Calculated properties

sX-LDA run on tetragonal TlAlPo2(101) surface (space group I4/mcm), 10.7 Å film finished: ionization potential = 5.00 eV